Simulation summary

FeCoNi$_{2}$ intermetallic (Pmmm) by GGA-PBEsol -> lattice parameter a 2.439 Å, lattice parameter b 3.555 Å, unit cell dimension c 4.889 Å, volumetric mass density 9.097 g/cm3, average nearest-neighbor distance 2.422 Å, minimum distance between any two atoms 2.405 Å
Ga3AlAs2P2 (Cm), (010) surface, 9.8 Å film by r2SCAN+D3(BJ)-ATM -> IP 5.5 eV
tin rhenium sulfide (SnReS$_{4}$) (P-6m2), I dopant on a S site (next to 3 Re), 1/16 substitution by PBE+D3(BJ) -> substitution energy 1.2 eV
Ti (Fm-3m) by optB88-vdW -> N(E) within ~0.2 eV of E$_{F}$ 1.674 states/eV per atom, average v$_{F}$ 3.581 10⁵ m/s
ScTaSe2Te2 (P3m1, No. 156) by PW91 -> N(E) within ~0.4 eV of E$_{F}$ 0.542 states/eV per atom
ordered Hf$_{0.5}$Zr$_{0.5}$O$_{2}$ (Pc), neutral Zr-site vacancy, supercell size: 24 atoms by GGA-PBE (remark: doubtful) -> calculated widest gap in the density of states around E$_{F}$ 3.333 eV
YScTaNbO$_{8}$ (P2) by HSE06 hybrid DFT (remark: doubtful: it includes the strain energy of another functional's geometry) -> enthalpy of mixing ΔH$_{mix}$ from the P2 end members YScTa$_{2}$O$_{8}$ and YScNb$_{2}$O$_{8}$ -3.293 meV per atom
L12 Fe$_{3}$Ni, (111) facet, slab thickness = 6.1 Å by revPBE (remark: doubtful: it includes the strain energy of another functional's geometry) -> specific surface energy 1.8 J/m^2